Calculated properties

As4 Ba1 Cu8 (space group I4/m, no. 87) (relaxed using the r2SCAN functional) was studied in r2SCAN + spin-orbit coupling, where its specific Sharvin conductance, (001) plane equals 0.466 ×10¹⁵ S/m², its specific Sharvin conductance, (100) plane equals 0.229 ×10¹⁵ S/m², its specific Sharvin conductance, (110) plane equals 0.235 ×10¹⁵ S/m², its specific Sharvin conductance, (101) plane equals 0.451 ×10¹⁵ S/m² and its specific Sharvin conductance, (111) plane equals 0.436 ×10¹⁵ S/m².
O6 Rb1 Te2 (space group Fd-3m, no. 227) (relaxed using the r2SCAN functional) was studied in PBEsol, where its specific Sharvin conductance, (001) plane equals 0.0505 ×10¹⁵ S/m², its specific Sharvin conductance, (110) plane equals 0.0549 ×10¹⁵ S/m² and its specific Sharvin conductance, (111) plane equals 0.0560 ×10¹⁵ S/m².
B2 Ni1 Ta1 (space group Pnma, no. 62) (crystal structure from r2SCAN, cell edges b, a, c in order of increasing length) was studied in PBEsol, where its specific Sharvin conductance, (111) plane equals 0.345 ×10¹⁵ S/m².
Within HSE06, Pt2 Sr1 (space group Fd-3m, no. 227) (relaxed using the r2SCAN functional) is found to have a specific Sharvin conductance, (001) plane of 0.530 ×10¹⁵ S/m², a specific Sharvin conductance, (110) plane of 0.538 ×10¹⁵ S/m² and a specific Sharvin conductance, (111) plane of 0.522 ×10¹⁵ S/m².
Ca1 Cu4 In1 (space group F-43m, no. 216) (relaxed using the r2SCAN functional) was studied in LAK, where its specific Sharvin conductance, (001) plane equals 0.591 ×10¹⁵ S/m², its specific Sharvin conductance, (110) plane equals 0.645 ×10¹⁵ S/m² and its specific Sharvin conductance, (111) plane equals 0.638 ×10¹⁵ S/m².
Within LAK, D022 TaPd3 (remark: not checked against measurements) is found to have a specific Sharvin conductance, (001) plane of 0.442 ×10¹⁵ S/m², a specific Sharvin conductance, (100) plane of 0.509 ×10¹⁵ S/m², a specific Sharvin conductance, (110) plane of 0.551 ×10¹⁵ S/m², a specific Sharvin conductance, (101) plane of 0.496 ×10¹⁵ S/m², a specific Sharvin conductance, (111) plane of 0.539 ×10¹⁵ S/m² and an average Sharvin conductance per unit area over all plane orientations of 0.504 ×10¹⁵ S/m².
In3 Ir1 (space group Pnma, no. 62) (DFT-r2SCAN optimised structure, c_0 < a_0 < b_0) was studied in r2SCAN + spin-orbit coupling, where its specific Sharvin conductance, (111) plane equals 0.301 ×10¹⁵ S/m².
Al1 La3 (space group Pm-3m, no. 221) (relaxed using the r2SCAN functional) was studied in HSE06 (remark: the lattice has imaginary phonons at 295 K in one or more functionals), where its specific Sharvin conductance, (001) plane equals 0.610 ×10¹⁵ S/m², its specific Sharvin conductance, (110) plane equals 0.638 ×10¹⁵ S/m² and its specific Sharvin conductance, (111) plane equals 0.650 ×10¹⁵ S/m².
Within LAK, CrB-type ZrAl (remark: not checked against measurements) is found to have a specific Sharvin conductance, (001) plane of 0.407 ×10¹⁵ S/m², a specific Sharvin conductance, (100) plane of 0.813 ×10¹⁵ S/m², a specific Sharvin conductance, (010) plane of 0.398 ×10¹⁵ S/m², a specific Sharvin conductance, (110) plane of 0.789 ×10¹⁵ S/m², a specific Sharvin conductance, (101) plane of 0.712 ×10¹⁵ S/m² and a specific Sharvin conductance, (011) plane of 0.407 ×10¹⁵ S/m².
Within TASK, A15 Nb3Al (remark: not checked against measurements; the lattice has imaginary phonons at 295 K in one or more functionals) is found to have a specific Sharvin conductance, (001) plane of 0.898 ×10¹⁵ S/m², a specific Sharvin conductance, (110) plane of 0.954 ×10¹⁵ S/m², a specific Sharvin conductance, (111) plane of 0.969 ×10¹⁵ S/m² and an average Sharvin conductance per unit area over all plane orientations of 0.947 ×10¹⁵ S/m².
Within r2SCAN + spin-orbit coupling, LaNiSi (space group I41md) (r2SCAN structure) is found to have a specific Sharvin conductance, (001) plane of 0.247 ×10¹⁵ S/m², a specific Sharvin conductance, (100) plane of 0.385 ×10¹⁵ S/m², a specific Sharvin conductance, (110) plane of 0.410 ×10¹⁵ S/m², a specific Sharvin conductance, (101) plane of 0.381 ×10¹⁵ S/m² and a specific Sharvin conductance, (111) plane of 0.405 ×10¹⁵ S/m².
Within RPBE, B2 RuAl (space group Pm-3m, no. 221) (remark: not checked against measurements) is found to have a specific Sharvin conductance, (001) plane of 1.24 ×10¹⁵ S/m², a specific Sharvin conductance, (110) plane of 1.33 ×10¹⁵ S/m², a specific Sharvin conductance, (111) plane of 1.35 ×10¹⁵ S/m² and an average Sharvin conductance per unit area over all plane orientations of 1.31 ×10¹⁵ S/m².
Within RPBE, CaPt5 (space group P6/mmm) (remark: not checked against measurements) is found to have a specific Sharvin conductance, (0001) plane of 0.710 ×10¹⁵ S/m², a specific Sharvin conductance, (10-10) plane of 0.507 ×10¹⁵ S/m², a specific Sharvin conductance, (11-20) plane of 0.518 ×10¹⁵ S/m², a specific Sharvin conductance, (10-11) plane of 0.696 ×10¹⁵ S/m² and an average Sharvin conductance per unit area over all plane orientations of 0.632 ×10¹⁵ S/m².
Cd1 Li2 Pb1 (space group F-43m, no. 216) (relaxed using the r2SCAN functional) was studied in r2SCAN (remark: the lattice has imaginary phonons at 295 K in one or more functionals), where its specific Sharvin conductance, (001) plane equals 0.149 ×10¹⁵ S/m², its specific Sharvin conductance, (110) plane equals 0.143 ×10¹⁵ S/m² and its specific Sharvin conductance, (111) plane equals 0.141 ×10¹⁵ S/m².
Within PBEsol, SrSn3 (space group R-3m) (r2SCAN structure) is found to have a specific Sharvin conductance, (0001) plane of 0.298 ×10¹⁵ S/m², a specific Sharvin conductance, (10-10) plane of 0.269 ×10¹⁵ S/m², a specific Sharvin conductance, (11-20) plane of 0.273 ×10¹⁵ S/m² and a specific Sharvin conductance, (10-11) plane of 0.269 ×10¹⁵ S/m².
D022 Al3Ta (D0_22 structure) was studied in LAK (remark: not checked against measurements), where its specific Sharvin conductance, (001) plane equals 0.147 ×10¹⁵ S/m², its specific Sharvin conductance, (100) plane equals 0.128 ×10¹⁵ S/m², its specific Sharvin conductance, (110) plane equals 0.125 ×10¹⁵ S/m², its specific Sharvin conductance, (101) plane equals 0.136 ×10¹⁵ S/m², its specific Sharvin conductance, (111) plane equals 0.130 ×10¹⁵ S/m² and its average Sharvin conductance per unit area over all plane orientations equals 0.139 ×10¹⁵ S/m².
Within r2SCAN + spin-orbit coupling, Hf1 Sb1 (space group Cmcm, no. 63) (r²SCAN geometry, a < b < c setting) is found to have a specific Sharvin conductance, (001) plane of 0.222 ×10¹⁵ S/m², a specific Sharvin conductance, (100) plane of 0.279 ×10¹⁵ S/m², a specific Sharvin conductance, (010) plane of 0.243 ×10¹⁵ S/m², a specific Sharvin conductance, (110) plane of 0.271 ×10¹⁵ S/m², a specific Sharvin conductance, (101) plane of 0.273 ×10¹⁵ S/m² and a specific Sharvin conductance, (011) plane of 0.239 ×10¹⁵ S/m².
LaRu2P2 (space group I4/mmm) (r2SCAN structure) was studied in PBEsol, where its specific Sharvin conductance, (001) plane equals 0.699 ×10¹⁵ S/m², its specific Sharvin conductance, (100) plane equals 0.445 ×10¹⁵ S/m², its specific Sharvin conductance, (110) plane equals 0.435 ×10¹⁵ S/m², its specific Sharvin conductance, (101) plane equals 0.510 ×10¹⁵ S/m² and its specific Sharvin conductance, (111) plane equals 0.474 ×10¹⁵ S/m².
Within HSE06, B2 AuZn (remark: not checked against measurements; the lattice has imaginary phonons at 295 K in one or more functionals) is found to have a specific Sharvin conductance, (001) plane of 0.904 ×10¹⁵ S/m², a specific Sharvin conductance, (110) plane of 0.888 ×10¹⁵ S/m², a specific Sharvin conductance, (111) plane of 0.928 ×10¹⁵ S/m² and an average Sharvin conductance per unit area over all plane orientations of 0.902 ×10¹⁵ S/m².
Within LAK, Cu2 Si2 Sr1 (space group I4/mmm, no. 139) (relaxed using the r2SCAN functional) is found to have a specific Sharvin conductance, (001) plane of 0.653 ×10¹⁵ S/m², a specific Sharvin conductance, (100) plane of 0.568 ×10¹⁵ S/m², a specific Sharvin conductance, (110) plane of 0.551 ×10¹⁵ S/m², a specific Sharvin conductance, (101) plane of 0.586 ×10¹⁵ S/m² and a specific Sharvin conductance, (111) plane of 0.563 ×10¹⁵ S/m².
Al7 Ca3 Cu2 (space group R-3m, no. 166) (relaxed using the r2SCAN functional) was studied in HSE06, where its specific Sharvin conductance, (0001) plane equals 0.337 ×10¹⁵ S/m², its specific Sharvin conductance, (10-10) plane equals 0.515 ×10¹⁵ S/m², its specific Sharvin conductance, (11-20) plane equals 0.527 ×10¹⁵ S/m² and its specific Sharvin conductance, (10-11) plane equals 0.509 ×10¹⁵ S/m².
Within PBEsol, Al1 Lu2 Ni2 (space group Immm, no. 71) (r²SCAN geometry, a < b < c setting) is found to have a specific Sharvin conductance, (001) plane of 0.527 ×10¹⁵ S/m², a specific Sharvin conductance, (100) plane of 0.686 ×10¹⁵ S/m², a specific Sharvin conductance, (010) plane of 0.381 ×10¹⁵ S/m², a specific Sharvin conductance, (110) plane of 0.609 ×10¹⁵ S/m², a specific Sharvin conductance, (101) plane of 0.694 ×10¹⁵ S/m² and a specific Sharvin conductance, (011) plane of 0.435 ×10¹⁵ S/m².
Within HSE06, La1 Pd1 Sn1 (space group Pnma, no. 62) (crystal structure from r2SCAN, cell edges b, a, c in order of increasing length) is found to have a specific Sharvin conductance, (111) plane of 0.393 ×10¹⁵ S/m².
AgAuZn2 (space group Fm-3m) (r2SCAN structure) was studied in LAK, where its specific Sharvin conductance, (001) plane equals 0.876 ×10¹⁵ S/m², its specific Sharvin conductance, (110) plane equals 0.856 ×10¹⁵ S/m² and its specific Sharvin conductance, (111) plane equals 0.887 ×10¹⁵ S/m².